## Mg$_2$ZnO$_3$ (space group I4/mmm), (001)-plane biaxial strain: +0.75%
rigid-ion Morse (force field) results
atomic volume: 9.5 A^3/atom

## B3 beryllium sulfide, ε_[111] = +1.6%, uniaxial
DFT-LDA results
atomic volume: 14.0 A^3/atom